Relaxed structures from a DFT study of these cases:
- an O vacancy with added H and F near the interface of monoclinic HfO2(001) on amorphous SiO2
- an O vacancy near the interface of monoclinic HfO2(001) on amorphous SiO2

They can include metastable forms and reference structures, such as a clean host or a free molecule. Learned potentials proposed many of the starting structures, and made any amorphous part.

A periodic cell (FHHf50O177Si39, charge +1, net moment 1 μB), relaxed in HSE06:
268
Lattice="11.4649 0 0 0.1224 11.5557 0 0 0 26.6217" pbc="T T T"
O 0.53 4.089 0.039
O 10.505 1.836 0.089
O 2.892 8.657 0.08
O 7.955 8.842 0.082
O 3.465 11.338 0.084
O 1.204 6.745 0.217
O 6.18 4.164 0.305
O 2.802 2.314 0.509
O 9.648 5.309 0.506
O 0.606 9.324 0.509
O 7.467 0.267 0.623
O 5.478 7.032 0.739
Hf 5.703 11.411 0.661
Hf 3.569 6.8 0.928
Hf 10.014 9.028 0.953
Hf 0.799 2.252 1.196
Hf 7.782 4.502 1.239
Hf 9.142 0.801 1.39
Hf 4.749 3.207 1.377
Hf 2.43 10.119 1.535
Hf 0.149 5.601 1.566
Hf 6.846 8.005 1.653
O 1.214 0.332 1.763
O 8.331 2.698 1.805
O 3.647 4.924 1.753
O 5.883 9.744 1.881
O 10.651 7.369 1.991
O 5.501 1.474 2.368
O 10.155 10.711 2.395
O 0.938 3.797 2.525
O 7.773 6.188 2.452
O 3.314 8.381 2.558
O 10.846 1.771 2.718
O 8.641 8.691 2.7
O 6.335 4.043 2.827
O 1.7 6.293 2.813
O 3.89 10.987 2.766
O 3.577 2.876 3.218
O 10.356 5.142 3.218
O 8.179 0.581 3.287
O 1.283 9.766 3.264
O 5.917 7.601 3.477
Hf 0.246 0.026 3.625
Hf 7.185 2.315 3.675
Hf 2.662 4.646 3.668
Hf 9.527 6.994 3.687
Hf 4.872 9.371 3.725
Hf 4.019 1.077 4.008
Hf 10.892 3.378 4.127
Hf 1.807 7.957 4.109
Hf 8.699 10.317 4.078
Hf 6.353 5.715 4.158
O 1.977 0.825 4.386
O 8.889 3.089 4.482
O 4.36 5.412 4.478
O 11.261 7.603 4.542
O 6.689 10.055 4.451
O 5.909 1.341 5.041
O 10.583 10.579 5.035
O 1.344 3.671 5.08
O 8.252 5.961 5.104
O 3.687 8.278 5.151
O 11.187 1.494 5.307
O 8.986 8.414 5.348
O 4.418 10.751 5.335
O 6.647 3.812 5.4
O 2.113 6.118 5.396
O 3.647 2.083 5.891
O 10.541 4.407 5.94
O 1.412 9.004 5.911
O 8.326 11.296 5.929
O 5.998 6.636 6.037
Hf 1.643 1.774 6.231
Hf 8.529 4.091 6.327
Hf 10.894 8.682 6.299
Hf 6.326 10.994 6.275
Hf 3.976 6.4 6.352
Hf 9.942 0.454 6.681
Hf 5.364 2.782 6.707
Hf 0.819 5.114 6.739
Hf 3.156 9.691 6.721
Hf 7.74 7.384 6.76
O 2.183 11.48 7.008
O 8.946 2.235 7.062
O 4.438 4.578 7.14
O 6.757 9.157 7.102
O 11.361 6.911 7.19
O 10.934 10.325 7.635
O 6.27 1.084 7.672
O 1.722 3.403 7.679
O 8.612 5.701 7.749
O 4.053 8.002 7.763
O 0.166 1.344 7.894
O 4.842 10.568 7.925
O 7.074 3.663 8.043
O 2.509 5.961 8.023
O 9.398 8.249 7.999
O 8.905 0.138 8.534
O 4.351 2.478 8.543
O 2.081 9.364 8.513
O 11.229 4.777 8.554
O 6.707 7.073 8.678
Hf 1.153 11.172 8.827
Hf 7.97 1.908 8.886
Hf 5.715 8.855 8.927
Hf 3.403 4.263 8.95
Hf 10.295 6.577 8.995
Hf 4.796 0.64 9.273
Hf 0.285 2.957 9.262
Hf 9.424 9.86 9.343
Hf 7.134 5.262 9.424
Hf 2.546 7.599 9.428
O 2.786 0.347 9.611
O 9.72 2.643 9.638
O 7.433 9.6 9.733
O 5.152 4.924 9.89
O 0.578 7.147 9.882
O 11.326 10.181 10.176
O 6.672 0.897 10.299
O 2.114 3.232 10.278
O 9.011 5.496 10.362
O 4.479 7.79 10.397
O 0.532 1.057 10.506
O 5.177 10.285 10.516
O 2.895 5.666 10.633
O 7.443 3.336 10.675
O 9.735 7.985 10.687
O 4.425 1.657 11.086
O 11.365 4.042 11.104
O 2.143 8.824 11.117
O 9.022 10.979 11.151
Hf 2.404 1.282 11.445
Hf 9.414 3.752 11.367
O 6.756 6.167 11.51
Hf 4.746 5.992 11.629
Hf 7.103 10.522 11.604
Hf 0.154 8.217 11.69
Hf 10.85 11.47 11.762
Hf 6.198 2.22 11.874
Hf 3.867 9.523 11.89
Hf 1.633 4.642 12.022
F 9.761 1.848 12.167
O 2.948 11.176 12.287
Hf 8.409 7.103 12.354
O 7.545 8.822 12.387
O 5.098 3.888 12.572
O 1.476 6.857 12.604
O 11.019 9.775 12.684
O 2.603 2.925 12.803
O 7.281 0.724 12.973
O 4.016 7.763 12.998
O 9.304 4.773 13.124
O 10.449 6.943 13.09
O 5.456 10.587 13.085
O 0.527 0.665 13.221
O 3.34 5.432 13.28
O 7.626 2.993 13.457
O 4.823 1.639 13.629
Si 4.024 3.136 13.573
O 0.455 4.703 13.591
Si 2.747 6.92 13.606
H 8.037 3.854 13.698
Si 10.568 5.489 13.912
Si 8.243 1.538 14.077
Si 4.991 0.084 14.269
O 8.013 6.866 14.309
O 1.527 9.845 14.298
Si 0.708 11.279 14.52
O 3.802 11.127 14.996
O 3.771 3.476 15.086
O 2.309 7.441 15.069
O 10.685 10.957 15.121
O 6.032 0.235 15.485
O 10.406 5.329 15.509
O 8.959 8.98 15.536
Si 1.595 8.818 15.561
O 8.015 1.702 15.677
Si 8.152 7.578 15.742
O 1.399 0.409 15.761
O 11.532 8.632 16.027
Si 10.293 9.693 16.067
Si 2.835 11.163 16.28
O 6.7 7.858 16.37
Si 6.641 1.351 16.488
O 5.739 2.687 16.616
Si 4.385 3.576 16.567
O 2.458 9.625 16.677
O 4.62 5.149 16.784
O 8.897 6.733 16.929
Si 10.178 5.764 17.056
O 3.399 0.382 17.499
O 3.271 3.02 17.583
O 11.483 6.545 17.593
O 4.503 7.69 17.638
O 10.071 10.212 17.561
Si 6.019 8.267 17.764
O 6.915 0.753 17.944
Si 4.088 6.153 17.942
O 6.219 9.848 17.925
O 2.508 6.03 18.105
O 9.964 4.578 18.171
Si 2.97 1.664 18.4
O 1.41 1.542 18.745
Si 1.091 6.352 18.779
Si 6.871 10.98 18.873
O 6.62 7.604 19.125
Si 9.93 10.515 19.13
O 4.861 5.651 19.265
O 10.595 0.32 19.465
O 8.34 10.613 19.459
O 1.219 7.692 19.647
O 3.929 1.667 19.678
Si 10.648 4.318 19.653
O 0.587 5.123 19.693
Si 0.261 1.387 19.877
O 10.941 2.778 19.972
Si 6.079 6.38 20.029
O 10.643 9.34 19.985
O 5.792 11.205 20.046
O 7.301 5.377 20.284
Si 0.636 8.885 20.534
O 1.718 10.102 20.491
Si 4.712 0.744 20.743
O 9.731 4.837 20.876
O 1.022 0.955 21.256
O 5.755 1.702 21.504
Si 8.27 4.973 21.512
O 5.448 6.813 21.464
O 3.538 0.028 21.622
Si 2.075 11.219 21.627
O 5.211 4.195 22.002
O 7.721 3.548 22.112
O 0.491 8.427 22.081
Si 6.217 2.977 22.356
Si 5.024 5.706 22.565
O 8.251 6.162 22.636
O 3.532 5.83 23.103
O 1.628 10.579 23.061
Si 0.689 9.286 23.432
O 6.064 2.455 23.889
O 5.987 5.867 23.853
Si 7.396 6.613 23.953
O 10.718 9.752 23.978
O 7.147 8.183 24.218
O 10.169 0.678 24.313
O 11.227 2.984 24.405
O 1.724 4.645 24.36
O 8.259 10.455 24.498
O 3.541 1.439 24.584
Si 3.225 5.166 24.555
O 1.319 8.377 24.603
O 10.733 5.51 24.742
Si 9.794 10.768 24.799
Si 4.82 2.432 24.894
O 4.164 3.894 24.931
Si 0.336 4.353 25.048
Si 11.105 1.61 25.192
O 8.169 6.039 25.261
Si 7.278 9.417 25.272
O 1.146 1.101 25.677
O 3.45 6.212 25.705
O 5.945 10.187 25.715
Si 9.699 6.218 25.753
Si 2.781 1.11 25.976
O 10.164 7.718 26.011
Si 1.391 8.222 26.197
O 5.226 1.834 26.367
O 9.97 10.776 26.417

A periodic cell (FHHf50O177Si39, charge +1, net moment 1 μB), relaxed in HSE06:
268
Lattice="11.4649 0 0 0.1224 11.5557 0 0 0 26.6217" pbc="T T T"
O 0.53 4.087 0.032
O 10.507 1.834 0.085
O 2.889 8.655 0.07
O 7.952 8.847 0.083
O 3.466 11.338 0.078
O 1.205 6.74 0.211
O 6.176 4.166 0.303
O 2.801 2.313 0.501
O 9.639 5.303 0.5
O 0.602 9.317 0.5
O 7.462 0.264 0.622
O 5.48 7.03 0.727
Hf 5.696 11.413 0.671
Hf 3.572 6.796 0.916
Hf 10.013 9.021 0.952
Hf 0.799 2.245 1.193
Hf 7.78 4.494 1.239
Hf 9.141 0.793 1.387
Hf 4.746 3.205 1.375
Hf 2.426 10.112 1.529
Hf 0.146 5.595 1.562
O 3.644 4.923 1.747
Hf 6.844 7.997 1.652
O 1.214 0.325 1.759
O 8.328 2.689 1.802
O 5.881 9.735 1.877
O 10.649 7.361 1.989
O 5.495 1.465 2.357
O 10.152 10.7 2.391
O 0.933 3.788 2.519
O 7.769 6.177 2.453
O 3.309 8.368 2.548
O 10.844 1.759 2.715
O 8.639 8.678 2.699
O 6.329 4.03 2.825
O 1.69 6.28 2.814
O 3.889 10.976 2.756
O 3.566 2.865 3.206
O 10.348 5.128 3.209
O 8.176 0.569 3.281
O 1.278 9.752 3.254
O 5.909 7.586 3.471
Hf 0.241 0.013 3.622
Hf 7.182 2.302 3.671
Hf 2.654 4.634 3.666
Hf 9.523 6.98 3.686
Hf 4.866 9.357 3.721
Hf 4.011 1.067 4
Hf 10.887 3.366 4.123
Hf 1.802 7.945 4.106
Hf 8.695 10.305 4.076
Hf 6.348 5.702 4.157
O 1.972 0.8 4.387
O 6.684 10.04 4.441
O 8.885 3.073 4.48
O 4.355 5.392 4.476
O 11.258 7.578 4.545
O 5.899 1.326 5.023
O 10.579 10.562 5.033
O 1.337 3.655 5.076
O 8.248 5.944 5.106
O 3.679 8.261 5.144
O 11.185 1.478 5.304
O 8.983 8.396 5.349
O 4.41 10.733 5.33
O 6.644 3.794 5.398
O 2.108 6.099 5.398
O 3.637 2.073 5.874
O 10.535 4.397 5.935
O 1.404 8.995 5.903
O 8.319 11.281 5.921
O 5.993 6.613 6.035
Hf 1.637 1.753 6.232
Hf 8.525 4.072 6.327
Hf 10.89 8.653 6.303
Hf 6.319 10.972 6.269
Hf 3.971 6.375 6.353
Hf 9.94 0.432 6.676
Hf 5.354 2.761 6.695
Hf 0.813 5.092 6.742
Hf 3.149 9.67 6.719
Hf 7.737 7.361 6.762
O 2.193 11.467 7.025
O 8.954 2.22 7.06
O 4.429 4.557 7.143
O 6.743 9.128 7.085
O 11.367 6.891 7.205
O 6.251 1.065 7.64
O 10.927 10.297 7.637
O 1.708 3.38 7.676
O 8.611 5.674 7.757
O 4.043 7.979 7.756
O 0.16 1.314 7.895
O 4.831 10.538 7.922
O 7.07 3.637 8.046
O 2.501 5.936 8.031
O 9.395 8.216 8.001
O 8.896 0.111 8.516
O 4.313 2.443 8.515
O 2.062 9.329 8.507
O 11.216 4.747 8.556
O 6.702 7.045 8.678
Hf 1.143 11.143 8.835
Hf 7.968 1.881 8.875
Hf 5.707 8.826 8.919
Hf 3.39 4.232 8.952
Hf 10.291 6.545 9.011
Hf 4.764 0.62 9.256
Hf 0.268 2.926 9.269
Hf 9.428 9.838 9.332
Hf 7.14 5.234 9.432
Hf 2.541 7.574 9.429
O 2.766 0.271 9.659
O 9.712 2.581 9.672
O 7.433 9.581 9.689
O 5.149 4.881 9.888
O 0.577 7.115 9.908
O 6.636 0.888 10.226
O 11.321 10.155 10.193
O 2.095 3.199 10.278
O 9.012 5.462 10.384
O 4.471 7.759 10.385
O 0.514 1.024 10.508
O 5.176 10.251 10.519
O 2.887 5.637 10.641
O 7.451 3.319 10.687
O 9.736 7.965 10.692
O 4.39 1.652 11.054
O 11.348 4.011 11.107
O 2.146 8.818 11.128
O 9.023 10.953 11.127
Hf 9.407 3.692 11.416
Hf 2.377 1.232 11.483
O 6.746 6.141 11.505
Hf 4.742 5.954 11.625
Hf 7.095 10.495 11.561
Hf 0.155 8.199 11.706
Hf 6.167 2.208 11.817
Hf 10.832 11.456 11.775
Hf 3.877 9.484 11.899
Hf 1.609 4.621 12.017
F 9.782 1.815 12.27
Hf 8.412 7.075 12.33
O 7.548 8.794 12.345
O 3.07 11.175 12.364
O 5.083 3.882 12.562
O 1.481 6.851 12.639
O 11.057 9.771 12.717
O 7.194 0.692 12.794
O 2.579 2.914 12.794
O 4.038 7.708 12.987
O 0.666 0.637 13.139
O 9.261 4.717 13.146
O 10.445 6.889 13.062
O 5.504 10.509 13.124
O 3.328 5.385 13.296
O 4.763 1.615 13.577
O 7.468 2.836 13.561
Si 4 3.139 13.551
O 0.432 4.669 13.588
Si 2.767 6.884 13.619
H 7.801 3.666 13.934
Si 10.534 5.441 13.905
Si 5.136 0.122 14.201
Si 7.919 1.331 14.257
O 8.066 6.914 14.311
O 1.7 9.82 14.265
Si 0.913 11.279 14.46
O 6.473 0.597 15.149
O 3.771 3.421 15.082
O 2.391 7.421 15.096
O 10.921 11.006 15.151
O 4.272 11.146 15.314
O 10.39 5.309 15.509
O 9.098 9.034 15.487
O 1.713 0.445 15.6
Si 1.718 8.826 15.561
Si 8.247 7.654 15.72
O 8.206 1.977 15.83
O 0.193 8.669 16.041
Si 10.429 9.742 16.051
Si 3.027 11.18 16.333
O 6.803 7.97 16.357
Si 6.816 1.585 16.545
O 5.756 2.778 16.639
Si 4.363 3.612 16.554
O 4.571 5.192 16.711
O 2.579 9.651 16.665
O 8.969 6.809 16.923
Si 10.204 5.78 17.046
O 0.077 6.526 17.548
O 10.135 10.254 17.539
O 3.39 0.39 17.645
O 3.284 3.046 17.594
O 4.564 7.715 17.578
Si 6.066 8.313 17.738
O 6.879 0.79 17.908
Si 4.122 6.193 17.904
O 6.196 9.903 17.907
O 2.554 6.091 18.146
O 9.962 4.626 18.191
Si 2.967 1.723 18.459
O 1.4 1.632 18.773
Si 1.11 6.377 18.772
Si 6.858 11.023 18.855
O 6.645 7.659 19.114
Si 9.943 10.56 19.104
O 4.943 5.661 19.184
O 8.343 10.665 19.398
O 10.594 0.368 19.457
O 1.185 7.728 19.627
O 3.919 1.765 19.744
Si 10.655 4.362 19.667
O 0.607 5.147 19.687
Si 0.251 1.435 19.897
O 10.92 2.819 20.007
Si 6.11 6.415 20
O 10.627 9.388 19.984
O 5.785 11.268 20.024
O 7.335 5.424 20.279
Si 0.618 8.917 20.528
O 1.708 10.129 20.486
Si 4.71 0.791 20.761
O 9.755 4.896 20.896
O 1.014 0.976 21.267
O 5.428 6.822 21.42
O 5.778 1.711 21.532
Si 8.288 5.016 21.519
O 3.535 0.046 21.615
Si 2.07 11.238 21.629
O 5.219 4.209 21.978
O 7.732 3.587 22.109
O 0.479 8.447 22.071
Si 6.232 3.006 22.363
Si 5.019 5.72 22.535
O 8.257 6.204 22.639
O 3.528 5.832 23.08
O 1.627 10.588 23.059
Si 0.685 9.294 23.429
O 5.981 5.89 23.822
O 6.077 2.495 23.899
Si 7.388 6.634 23.954
O 10.715 9.757 23.979
O 7.135 8.199 24.222
O 10.168 0.68 24.311
O 1.716 4.664 24.35
O 11.235 2.983 24.397
Si 3.221 5.178 24.538
O 8.256 10.464 24.501
O 3.55 1.446 24.577
O 1.315 8.376 24.593
O 10.72 5.502 24.736
Si 9.792 10.772 24.801
Si 4.823 2.446 24.893
O 4.155 3.904 24.919
Si 0.334 4.355 25.043
Si 11.109 1.61 25.188
O 8.156 6.046 25.257
Si 7.273 9.431 25.279
O 1.15 1.098 25.668
O 3.452 6.227 25.684
Si 9.689 6.214 25.749
O 5.938 10.197 25.716
Si 2.786 1.111 25.967
O 10.158 7.712 26.008
Si 1.389 8.217 26.188
O 5.225 1.841 26.363
O 9.969 10.775 26.417

A periodic cell (FHHf50O177Si39), relaxed in HSE06:
268
Lattice="11.4649 0 0 0.1224 11.5557 0 0 0 26.6217" pbc="T T T"
O 10.519 1.831 0.104
O 0.534 4.084 0.055
O 2.902 8.65 0.102
O 7.962 8.831 0.088
O 3.477 11.334 0.087
O 1.207 6.739 0.229
O 6.202 4.158 0.302
O 2.813 2.309 0.515
O 9.652 5.312 0.5
O 0.615 9.32 0.526
O 7.48 0.258 0.634
Hf 5.715 11.409 0.679
O 5.478 7.022 0.766
Hf 3.569 6.791 0.968
Hf 10.024 9.023 0.971
Hf 0.812 2.245 1.213
Hf 7.797 4.495 1.247
Hf 9.155 0.794 1.408
Hf 4.771 3.203 1.386
Hf 0.158 5.595 1.582
Hf 2.445 10.116 1.553
Hf 6.855 7.996 1.666
O 1.228 0.327 1.77
O 8.345 2.691 1.807
O 3.659 4.907 1.758
O 5.894 9.738 1.885
O 10.66 7.362 1.996
O 5.516 1.464 2.365
O 10.168 10.701 2.404
O 0.952 3.789 2.536
O 7.785 6.18 2.457
O 3.329 8.376 2.573
O 10.859 1.763 2.728
O 8.652 8.684 2.709
O 6.344 4.034 2.82
O 1.725 6.287 2.808
O 3.907 10.983 2.77
O 3.6 2.872 3.23
O 10.37 5.136 3.224
O 8.194 0.577 3.297
O 1.301 9.763 3.277
O 5.937 7.601 3.49
Hf 0.261 0.023 3.645
Hf 7.195 2.312 3.684
Hf 2.674 4.637 3.684
Hf 9.54 6.99 3.703
Hf 4.888 9.368 3.74
Hf 4.027 1.071 4.026
Hf 10.908 3.37 4.144
Hf 1.822 7.949 4.128
Hf 8.716 10.312 4.097
Hf 6.367 5.707 4.167
O 1.989 0.824 4.389
O 8.903 3.086 4.476
O 4.372 5.417 4.469
O 11.276 7.593 4.547
O 6.705 10.052 4.454
O 5.923 1.335 5.04
O 10.601 10.575 5.042
O 1.362 3.663 5.087
O 8.268 5.955 5.105
O 3.703 8.274 5.157
O 11.203 1.49 5.314
O 4.433 10.745 5.34
O 6.656 3.804 5.375
O 2.126 6.109 5.395
O 9.006 8.408 5.358
O 3.658 2.064 5.902
O 10.556 4.395 5.948
O 1.428 8.984 5.922
O 8.342 11.282 5.94
O 6.015 6.617 6.042
Hf 1.651 1.771 6.258
Hf 8.537 4.083 6.327
Hf 10.909 8.662 6.326
Hf 6.341 10.983 6.288
Hf 3.989 6.392 6.363
Hf 9.962 0.444 6.699
Hf 5.38 2.777 6.712
Hf 3.173 9.681 6.737
Hf 0.833 5.105 6.762
Hf 7.755 7.376 6.778
O 8.963 2.224 7.048
O 2.185 11.465 7
O 4.432 4.561 7.12
O 6.776 9.15 7.102
O 11.371 6.897 7.203
O 10.951 10.309 7.637
O 6.284 1.07 7.667
O 1.723 3.389 7.687
O 8.631 5.688 7.744
O 4.072 7.988 7.762
O 0.169 1.333 7.907
O 4.862 10.551 7.928
O 7.082 3.661 7.983
O 2.521 5.951 8.018
O 9.413 8.233 8.022
O 4.383 2.476 8.547
O 2.102 9.351 8.518
O 8.932 0.134 8.55
O 11.254 4.775 8.572
O 6.731 7.074 8.671
Hf 1.172 11.164 8.835
Hf 7.986 1.92 8.881
Hf 5.735 8.843 8.942
Hf 3.406 4.249 8.953
Hf 10.299 6.552 9.039
Hf 4.833 0.631 9.281
Hf 0.244 2.956 9.312
Hf 7.164 5.244 9.414
Hf 2.558 7.581 9.444
Hf 9.436 9.854 9.363
O 2.823 0.341 9.575
O 9.693 2.677 9.64
O 7.453 9.584 9.744
O 5.16 4.939 9.852
O 0.596 7.122 9.897
O 11.35 10.153 10.17
O 6.721 0.88 10.3
O 2.113 3.224 10.272
O 9.016 5.456 10.355
O 4.496 7.786 10.391
O 0.58 1.021 10.494
O 5.204 10.276 10.528
O 7.399 3.349 10.556
O 2.908 5.644 10.627
O 9.764 7.945 10.722
O 4.455 1.634 11.074
O 2.164 8.799 11.119
O 11.342 3.985 11.162
O 9.056 10.933 11.183
Hf 2.458 1.278 11.414
Hf 9.306 3.699 11.501
O 6.781 6.156 11.494
Hf 4.783 5.961 11.617
Hf 7.128 10.486 11.645
Hf 0.181 8.201 11.72
Hf 10.903 11.447 11.759
Hf 6.274 2.214 11.86
Hf 3.889 9.503 11.893
F 9.943 1.8 12.021
Hf 1.617 4.618 12.008
O 2.932 11.15 12.243
Hf 8.456 7.047 12.386
O 7.56 8.783 12.402
O 5.143 3.889 12.535
O 1.523 6.828 12.595
O 11.084 9.767 12.702
O 2.633 2.912 12.782
O 7.24 0.635 13.017
O 7.917 2.932 13.034
O 9.393 4.982 13.031
O 4.051 7.725 12.983
O 5.417 10.55 13.112
O 10.531 7.075 13.21
O 0.517 0.61 13.278
O 3.381 5.385 13.272
Si 4.057 3.164 13.541
O 4.893 1.677 13.609
O 0.501 4.736 13.624
Si 2.792 6.872 13.597
Si 10.632 5.565 13.921
Si 8.203 1.623 13.971
H 9.542 1.087 14.106
Si 5.004 0.116 14.248
O 7.983 6.849 14.325
O 1.58 9.777 14.303
Si 0.694 11.175 14.533
O 3.743 11.319 14.946
O 3.789 3.472 15.064
O 2.386 7.384 15.074
O 10.692 10.794 15.143
O 6.001 0.201 15.509
O 7.778 1.954 15.503
O 10.443 5.354 15.516
Si 1.713 8.776 15.579
O 9.071 8.786 15.69
O 1.32 0.302 15.826
Si 8.129 7.466 15.789
O 0.223 8.592 16.152
Si 10.382 9.571 16.153
Si 2.844 11.182 16.267
Si 6.586 1.39 16.44
O 6.687 7.855 16.384
Si 4.292 3.567 16.58
O 2.637 9.604 16.628
O 5.592 2.627 16.752
O 4.546 5.135 16.818
O 8.742 6.501 16.963
Si 10.116 5.667 17.068
O 3.361 0.401 17.514
O 3.113 3.04 17.546
O 4.467 7.694 17.619
O 10.15 10.156 17.624
O 11.322 6.546 17.69
O 7.029 0.746 17.845
Si 5.979 8.279 17.754
Si 4.013 6.173 17.94
O 6.184 9.863 17.898
O 9.986 4.432 18.146
O 2.422 6.083 18.064
Si 2.896 1.684 18.39
O 1.348 1.517 18.771
Si 1.013 6.343 18.79
Si 6.879 11.009 18.798
O 6.553 7.631 19.136
Si 9.914 10.486 19.171
O 4.759 5.701 19.293
O 8.314 10.586 19.433
O 10.549 0.302 19.532
O 3.87 1.734 19.663
Si 10.634 4.267 19.653
O 0.576 5.073 19.688
O 1.159 7.661 19.686
Si 0.228 1.358 19.927
O 5.788 11.303 19.948
Si 6.009 6.405 20.031
O 10.919 2.751 20.073
O 10.598 9.329 20.076
O 7.228 5.389 20.265
O 1.695 10.072 20.5
Si 0.603 8.862 20.575
Si 4.686 0.789 20.685
O 9.68 4.855 20.817
O 1.014 0.921 21.289
O 5.713 1.732 21.484
Si 8.228 4.99 21.471
O 5.417 6.836 21.484
O 3.543 0.014 21.559
Si 2.085 11.191 21.622
O 5.181 4.215 22.017
O 7.692 3.564 22.083
O 0.5 8.403 22.123
Si 6.191 2.993 22.346
Si 5.01 5.725 22.586
O 8.23 6.178 22.598
O 3.525 5.851 23.141
O 1.678 10.55 23.069
Si 0.718 9.278 23.458
O 6.062 2.453 23.875
O 5.993 5.877 23.859
Si 7.404 6.623 23.937
O 10.754 9.767 23.999
O 7.153 8.189 24.215
O 10.173 0.681 24.328
O 11.226 2.986 24.42
O 1.742 4.619 24.382
O 8.281 10.445 24.506
O 3.549 1.441 24.59
Si 3.233 5.164 24.585
O 1.341 8.368 24.627
O 10.762 5.518 24.749
Si 9.812 10.767 24.816
Si 4.831 2.429 24.898
O 4.185 3.896 24.94
Si 0.347 4.349 25.065
Si 11.114 1.609 25.207
O 8.197 6.043 25.226
Si 7.29 9.416 25.282
O 1.156 1.097 25.678
O 3.453 6.202 25.74
O 5.96 10.191 25.72
Si 9.715 6.225 25.75
Si 2.791 1.107 25.983
O 10.175 7.724 26.013
Si 1.403 8.216 26.22
O 5.242 1.831 26.366
O 9.983 10.773 26.431
